DFT results

At the DFT-LDA level, vanadium(IV) oxybromide (Immm, no. 71) (magnetic moments reversed on every other (001) plane) shows a density of states within about 0.4 eV of the Fermi level of 0.401 states/eV per atom and a largest spin moment on one atom of 1.108 μB.
According to MACE-MPA-0 (machine-learned potential), N₂WZr (P6̄, no. 174) (-3% biaxial strain parallel to (0001), zero out-of-plane strain) has an energy relative to the unstrained cell of 41.95 meV/atom and a mean in-plane stress, positive in tension of -22.67 GPa.